When TiV2C2 [Immm, #71] is calculated with DFT-r2SCAN, the formation energy from the elements is -0.78 eV/atom.